- CaCu2Sn2(40-1) in C2/m, monoclinic, terminated by Cu over CaSn2: r2SCAN outer atoms move out from slab middle (Cu) -0.30 Å
- Ba2SnTe5(010) in Pnma, orthorhombic, terminated by Te over Te: r2SCAN+rVV10 work function 5.79 eV
- C15 ScNi2, pair of Ni_Sc and Sc_Ni antisite defects, charge: 0: r2SCAN energy to exchange two nearby atoms 2.02 eV
- ordered Sb2Se1.5S1.5 in Pmc2_1, orthorhombic, Sb-site Te, 2b (0.5 0.21 0.62), allowed μi giving the lowest defect E_form: r2SCAN+rVV10 with HSE06 band edges formation energy with Fermi level in mid gap 0.24 eV
- Gd2.167Y0.833GaO6 in Cmc2_1, orthorhombic, substitutionally disordered alloy: r2SCAN mean sizes of spin moments in atomic spheres (Gd) 6.84 μB
- ordered LiTa0.125Nb0.875O3 in R3, rhombohedral, Li-site Mg, 9b (0.17 0.83 0.33), allowed μi giving the lowest defect E_form: r2SCAN with HSE06 band edges (remark: further charges may be stable) formation energy with Fermi level in mid gap -1.41 eV
- IrF5 (iridium(V) fluoride) in C2/c, monoclinic: r2SCAN+rVV10 energy of formation -1.59 eV per atom
- CdSc2Se4 in Fd-3m, cubic, Sc-site Zr, growth conditions giving the lowest defect formation energy: r2SCAN+rVV10 with HSE06 band edges formation energy with Fermi level in mid gap -0.44 eV
- PbZrO3 in I4/mcm, (001) surface, ending in PbO over ZrO2, from the bulk band edges: HSE06 ionization potential 5.99 eV
- HfO2 (hafnium(IV) oxide) in Pca2_1, orthorhombic, (110) slab, terminated by 2 O over O, from the bulk band edges: r2SCAN ionization potential 6.33 eV
- YSiSe3 in P2_1/c, monoclinic, Se vacancy, crystallographic site 4e at (0.28, 0.69, 0.93), synthesis conditions most favoring the defect: r2SCAN with HSE06 band edges (remark: further charges may be stable) formation energy with Fermi level at valence band top (charge -4) 10.93 eV
- TeSe2(0001) in R-3m, rhombohedral, terminated by Se over Te, from the bulk band edges: HSE06 ionization potential 5.55 eV
- Ti2Fe2RhIrAl2(100) in P-4m2, tetragonal, terminated by TiFeRhAl over TiFeIrAl, from the bulk band edges: HSE06 ionization potential 4.61 eV
- Ag2CdSiTe2Se2 in Fmm2, (113) surface, ending in Te over Si, from the bulk band edges: HSE06 ionization potential 5.29 eV
- BiMnO(AsO4) in P-1, triclinic, (001) slab, terminated by O over As, from the bulk band edges: r2SCAN+U electron affinity 4.01 eV
- chalcopyrite zinc germanium diarsenide(001) in I-42d, tetragonal, terminated by half a layer of As over ZnGe, from the bulk band edges: HSE06 ionization potential 5.29 eV